Simulation summary

With DFT-PBEsol, we obtain for a silver atom occupying a zinc lattice site (site 1 of 2) in monoclinic zinc diarsenide (substitution level 1/16) a calculated energy of the lowest unoccupied state relative to the highest occupied state of 0.000 eV. With TM, we obtain for a germanium atom occupying a boron lattice site (site 2 of 2) in Ca4LuB3O10 (space group Cm) (substitution level 1/6) a total spin magnetic moment of the cell of 1 Bohr magnetons and a largest on-site spin moment of 0.294 Bohr magnetons. Calculations on Fe3Ni2Pd3 (space group Cmmm) with LAK yield a net spin moment of 1.50 μB/atom. Calculations on the (001) surface plane of perovskite InCrO3 (film thickness 7.7 Å) with r2SCAN+rVV10 (remark: not the ground state) yield a conduction band minimum below the vacuum level of 4.38 eV.